- single chlorine atom on the (0001) face of hafnium: transition-state theory on PBEsol (remark: the same calculation in r2SCAN+rVV10 missed its lab check on barriers) hopping rate per path in the easiest direction at 25 °C 2.4e+09 s⁻¹, hopping rate per path in the easiest direction at 100 °C 1e+10 s⁻¹, hopping rate per path in the easiest direction at 250 °C 5e+10 s⁻¹, hopping rate per path in the easiest direction at 400 °C 1.2e+11 s⁻¹